Simulation summary

Q: What does PBE0 give for YCu (space group Pm-3m)?
A: The volume per atom is 21.2 A^3/atom.